Calculated properties

Compound, Symmetry, System, Method, Remark, Result
wurtzite Al0.83Sc0.17N with In on 12.5% of the cation sites, -, "stress-free, one quasi-random Al34Sc8In6N48 cell", r²SCAN, the same calculation in HSE06 missed its lab check, computed VBM–CBM gap (counting any defect levels) 3.48 eV
wurtzite AlN doped with 6.25% B on the cation sites, -, "zero stress, one Al₄₅B₃N₄₈ SQS supercell, best unconstrained minimum-energy path found for switching 48 f.u.", r²SCAN, not checked against measurements, ferroelectric switching barrier 81.8 meV per formula unit
P42/mnm SnO₂ with [Zr_Sn] = 1.7×10²¹ cm⁻³ (6.25% of Sn sites), -, "periodic dopants in the neutral charge state, lattice vectors of the r2SCAN-relaxed undoped host, spin-orbit effects omitted", HSE06 on r2SCAN geometries, not checked against measurements, "M_rms·V_cell for dopant scattering of electrons (q = 0.82 Å⁻¹, states 1.90 eV from Ec) 50 eV Å³"
alpha-quartz SiO₂, "P3₂21, No. 154", "complex of an As substitutional on Si and a F substitutional on O, lowest formation energy configuration for each q", HSE06, energies and stresses disagree on it; not checked against measurements, pressure coefficient of ε(0/-2) − EV -46 meV/GPa; d[EC − ε(0/-2)]/dP 151 meV/GPa
(110) surface of tungsten carrying 0.9 F per nm² on the terrace, -, "etch step *WO2F + *F → WO2F2(g) (the W is an adatom, and takes F from the terrace), lateral cell area of 1.13 nm²", r2SCAN+rVV10, not checked against measurements, "reaction energy including product desorption 4.37 eV; reaction energy to the adsorbed products, before desorption 0.64 eV; desorption energy of the volatile product 3.73 eV; reaction energy, final state the adsorbed product in its most stable form found 0.11 eV; desorption energy of the gas-phase product from its most stable adsorbed configuration found 4.26 eV"
amorphous oxide with a metal composition of In:Ga:Zn = 1:1:2, -, "O atom (bonded to 1 In and 2 Ga at 1.82 to 2.27 Å), defect-free quenched configuration #5", r²SCAN, such values missed their lab check; a learned potential made the glass, C_Q(¹⁷O) 4.01 MHz; ηQ 0.39
gas-phase dissociation InCl3(NMe3)⁺ (in loosely held pieces) → InCl3⁺ + NMe3, -, -, ωB97M-V//ωB97X-D3(BJ), not checked against measurements, energy change on dissociation at 0 K 3.65 eV
atomic I adsorbed on Ni/Si-terminated NiSi(111) precovered with 1.9 (Cp) per nm², -, simulation cell of 1.54 nm² in the surface plane, r2SCAN+rVV10//rev-vdW-DF2, the same calculation in rev-vdW-DF2 missed its lab check on clean surfaces, "surface binding energy of the adsorbate, Eb (negative if bound) -3.08 eV"
"In-substituted AlN in the layered hexagonal phase, kept flat, with In at 33.3% cation-site occupancy", -, "on a wurtzite-phase (0001) template at -2% epitaxial strain, single quasirandom Al₃₂In₁₆N₄₈ supercell", r2SCAN+rVV10, not checked against measurements, "energy difference from the wurtzite film, E − E_film(wurtzite) 654.6 meV per formula unit"
perovskite CaTiO₃ with 2 N substituting for O and 1 O vacancy per 8 formula units, -, "most stable configuration found, fully relaxed, P1 symmetry, pseudocubic a ≤ b ≤ c", PBEsol on r2SCAN+rVV10 geometries, not checked against measurements, average oxygen Born charge along a -3.19 e; average Born dynamical charge of O along b -3.06 e; ⟨Z*cc⟩ of O -2.90 e; average nitrogen Born charge along a -1.95 e; average Born dynamical charge of N along b -3.77 e; ⟨Z*cc⟩ of N -3.74 e
amorphous Si₃N₄ with 4.3 NH₂ and 4.3 NH per 100 Å² of surface, -, "reaction [C11H19O2]* + HfCl4 → Cl* + [C11H19O2]HfCl3 at a full inhibitor layer of 2,2,6,6-tetramethyl-3,5-heptanedione (enol) (bound by Hthd + NH2* → C11H19O2* + NH3; 1.7 per nm²), less one molecule per cell,, 10 Pa gas pressure, 1.16 nm² cell", transition-state theory on optB88-vdW//r2SCAN+rVV10, not checked against measurements; its edge-sharing tetrahedra may be unusually reactive; one patch of a glass that a learned potential made; the reference layer relaxed to a lower form; the slab has a lower form; with estimated vibrations, "log10 of the net rate per site in s⁻¹ at 150 °C, ignoring competing reactions -17.1; log10 of the net rate per site in s⁻¹ at 250 °C, ignoring competing reactions -11.3; log10 of the net rate per site in s⁻¹ at 350 °C, ignoring competing reactions -7.4"
gaseous Ga(OH)2, -, name: dihydroxogallium, ωB97M-V//ωB97X-D3(BJ), -, positive-ion energy change on relaxing from the neutral's geometry -1.05 eV; ΔE for anion relaxation from the neutral equilibrium structure -0.48 eV